Calculated properties

compound  space group  system  functional  remark  result
gaseous Hf(tBu)Cl3  -  name: (tert-butyl)trichlorohafnium  binary-encounter-Bethe (BEB) theory on G0W0 levels//ωB97X-D3(BJ)  not checked against measurements  70 eV total electron ionisation (EI) cross-section 26.0 Å²; 100 eV total electron ionisation (EI) cross-section 25.0 Å²; 200 eV total electron ionisation (EI) cross-section 19.4 Å²; 500 eV total electron ionisation (EI) cross-section 11.2 Å²; 1000 eV total electron ionisation (EI) cross-section 6.74 Å²
InP(110) + 4.1 I/nm² (adsorbed on the bare surface)  -  removal of one surface atom as PI3(g), in-plane supercell area: 1.47 nm2  rev-vdW-DF2//r2SCAN+rVV10  not checked against measurements; a rebuilt layer, which a real surface needn't reach; an upper bound  energy of removal at the most favourable site found, using surface ligands where any are needed 5.55 eV
rearranged form of amorphous HfO2 with F, then modified (O replaced by 2 F: 1.7 per nm²)  -  recoil ejection of HfF from the surface, kick along the outward normal to the group HfF as a whole, which has 1 Hf-O and 6 Hf-F bonds to the surface and whose Hf lies 1.76 Å below the highest atom, 1.19 nm² cell at 0 K, one trajectory after a recoil of 16.27 eV, the departing fragment being the kicked atoms with any ligands that hung on them, less any that have broken away  r2SCAN molecular dynamics  may be off, as the trajectory didn't conserve energy well; a learned potential made the glass  m_sph of the departing fragment at t = 14.39 fs 0.00 Bohr magnetons; m_sph of the departing fragment at t = 28.76 fs 0.00 Bohr magnetons; m_sph of the departing fragment at t = 43.95 fs 0.00 Bohr magnetons; m_sph of the departing fragment at t = 63.66 fs 0.00 Bohr magnetons; m_sph of the departing fragment at t = 88.55 fs 0.00 Bohr magnetons; m_sph of the departing fragment at t = 115.1 fs 0.00 Bohr magnetons
Si(111), with one OH on each top Si atom  -  ordered monolayer of the silanetriol C18H40O3Si (O-H* + R-Si(OH)3 → O-Si(OH)2R* + H2O, R = octadecyl)  optB88-vdW on rev-vdW-DF2 geometries  this kind of calculation missed its lab check; the silanes aren't cross-linked  preferred areal density based on per-molecule energy (3.13 versus 3.91) 3.13 molecules/nm²
polar orthorhombic (Pca21) HfO2 with Al on 12.5% of the cation sites and Mo on 6.25% of the cation sites  -  zero stress, one Hf26Al4Mo2O64 SQS supercell, coherent switching path through the t-phase  r2SCAN+rVV10  not checked against measurements; the tetragonal structure is distorted  end-point energy difference of the switching path (final minus initial) at fixed dopant arrangement -13.1 meV per formula unit; P_s along c (ΔP/2) 39.0 μC/cm²
SiO2 layer on the (001) surface of silicon  -  O atom (bonded to 2 Si at 1.60 to 1.66 Å with an angle of 136°; 3.4 Å from the defect's centre; 0.6 Å into the Si from the interface) at a Si dangling bond (backed by three Si, a model of the Pb1 centre) with As in place of the Si (charge 0; 0.5 Å into the Si from the interface) in a stack  r2SCAN ΔSCF on HSE06 geometries  atoms' shifts narrowly missed their lab check; one small model of the interface; includes this model's interface dipole  O 1s CLS vs. mean BE inside defect-free a-SiO2 -1.47 eV
interstitial C at the (101) twin boundary of C54-TiSi2  -  1.24 solute atoms per nm², with a the shortest axis and c the longest  RPBE  not checked against measurements  energy of segregation from the same kind of site in bulk TiSi2 to the most stable site (negative if bound) -1.00 eV
A-lanthanum sesquioxide  -  hafnium-vacancy pair (Hf_{La}–v_{La}), charge -1, spin 1/2, about C1 symmetry, nucleus: O with 1 O at 2.20 Å and 5 La at 2.50 to 2.86 Å, with the most spin  HSE  this charge is never the stable one; not fully relaxed  smallest-magnitude principal value of the ¹⁷O hyperfine tensor -5.88 MHz; ¹⁷O A-tensor eigenvalue of intermediate magnitude -7.11 MHz; principal component of A(¹⁷O) with the largest absolute value -253 MHz; core-polarization contribution to the ¹⁷O isotropic hyperfine coupling constant 72.2 MHz
Si2CN4 (silicon carbodiimide nitride)  Aea2  interstitial copper atom (Cu_{i}), chemical potentials referenced to the elemental phases  HSE  a lower state may be missing; not checked against measurements  charge-state -3 formation energy (E_F at the VB maximum) 16.13 eV
MgSiO3 glass  -  one N2 molecule  transition-state theory on PBE0-D3(BJ) on r2SCAN+rVV10 geometries  not checked against measurements; a learned potential made the glass; uncertain by an order of magnitude or more; a real film may be far more permeable; in some cells a lower path may be missing, or the top is approximate, as no saddle converged, or counted from a lower form of the glass, or one of the path's saddles is unconfirmed, so the barrier may be too low  base-10 logarithm of the dilute-gas permeability P in mol/(m s Pa) at 25 °C, median across 5 cells -69.9; base-10 logarithm of the dilute-gas permeability P in mol/(m s Pa) at 200 °C, median across 5 cells -50.0; base-10 logarithm of the dilute-gas permeability P in mol/(m s Pa) at 400 °C, median across 5 cells -39.8; base-10 logarithm of the dilute-gas permeability P in mol/(m s Pa) at 900 °C, median across 5 cells -29.4
baddeleyite (zirconium(IV) oxide)  -  fluorine-fluorine pair (F_{O}–F_{O}), charge +1, spin 1/2, on the O site with 3 Zr at a mean 2.09 Å and the O site with 3 Zr at a mean 2.09 Å, about C1 symmetry, nucleus: Zr with 7 O at 2.07 to 2.30 Å, 3.33 Å from the atom with the most spin  r2SCAN on HSE06 geometries  not checked against measurements  ⁹¹Zr quadrupole coupling constant C_Q -21.0 MHz
amorphous LaAlO3  -  reaction La-O + HBr → La-Br + H-O of one molecule with one La-O bond, at one 2.79 Å bond picked for a low transition state, with the attacked La bonded to 6 O, and the leaving O to 4 La at angles of 87°, 127° and 130° to the bond, in the product  r2SCAN+rVV10  a learned potential made the glass; other bonds change too; the molecule falls apart with no barrier; the attacked bond doesn't fully break  La–O distance for the scissile bond (attacked to departing atom) 3.00 angstrom; internuclear distance r between the attacked lanthanum and the bromine of the attacking molecule 3.42 angstrom; r(Br_mol···H_transferred) 2.00 angstrom; O···H distance (leaving atom to transferred atom) 0.99 angstrom